First-principles data

Calculations on $\mathrm{V_{Ti}}^{0}$ in a sheet of ZrTi$_2$SnSe$_8$ (24-site supercell, all Δμ = 0 relative to the elemental phases) with DFT-r2SCAN yield a defect formation energy of 5.06 eV.
Calculations on $\mathrm{V_{Al}}^{0}$ in Sr$_3$NiAl$_3$Ge$_2$ (space group P31m) (27-site supercell, all Δμ = 0 relative to the elemental phases) with DFT-r2SCAN yield a defect formation energy of 1.17 eV.
Calculations on a neutral B vacancy in YB (space group R-3m) (28-atom cell, B-rich) with AM05 (remark: doubtful: it includes the strain energy of another functional's geometry) yield a defect formation energy of 2.60 eV.
Calculations on $\mathrm{Ag_{Sc}}^{0}$ in La$_2$ScAg (space group P4mm) (32-site supercell, all Δμ = 0 relative to the elemental phases) with r2SCAN+SOC (remark: doubtful: it includes the strain energy of another functional's geometry) yield a defect formation energy of 0.23 eV.
With r2SCAN-L, we obtain for $\mathrm{W_{i}}^{0}$ in WSn$_3$S$_5$Se$_3$ (space group Cm) (24-site supercell, all Δμ = 0 relative to the elemental phases) (remark: doubtful: it includes the strain energy of another functional's geometry) a defect formation energy of -0.22 eV.
With DFT (LDA), we obtain for $\mathrm{V_{Mg}}^{0}$ in CaMg$_2$MnSe$_4$ (space group Fmmm) (32-site supercell, all Δμ = 0 relative to the elemental phases) (remark: doubtful: it includes the strain energy of another functional's geometry) a defect formation energy of 2.76 eV.
Calculations on $\mathrm{V_{P}}^{0}$ in Y$_4$AsPSe$_2$ (space group P2/m) (32-site supercell, all Δμ = 0 relative to the elemental phases) with r2SCAN+SOC (remark: doubtful: it includes the strain energy of another functional's geometry) yield a defect formation energy of 4.61 eV.
Calculations on a neutral W-on-Mo antisite (next to 4 Mo and 4 W) in W5Mo3 (space group Pmm2) (32-atom cell, W-rich) with DFT-HSE06 (remark: doubtful: it includes the strain energy of another functional's geometry) yield a defect formation energy of -0.02 eV.
Calculations on $\mathrm{V_{Se}}^{0}$ (site 1 of 4) in RbTi$_5$Se$_8$ (space group C2/m) (28-site supercell, all Δμ = 0 relative to the elemental phases) with r2SCAN+D3(BJ) (remark: doubtful: it includes the strain energy of another functional's geometry) yield a defect formation energy of 3.96 eV.
With rev-vdW-DF2, we obtain for $\mathrm{Ga_{Pd}}^{0}$ in CaRuPd$_2$Ga$_4$ (space group R$\bar{3}$m) (32-site supercell, all Δμ = 0 relative to the elemental phases) (remark: doubtful: it includes the strain energy of another functional's geometry) a defect formation energy of 0.85 eV.
With MACE-MPA-0 (machine-learned potential), we obtain for $\mathrm{V_{O}}^{0}$ (next to 1 As) in stillwellite-type BaBAsO$_5$ (24-site supercell, all Δμ = 0 relative to the elemental phases) a defect formation energy of 2.15 eV.
Calculations on a neutral O vacancy (site 2 of 4) in W2ReO9 (space group Cmmm) (24-atom cell, from the pure elements) with DFT-r2SCAN yield a defect formation energy of 4.44 eV.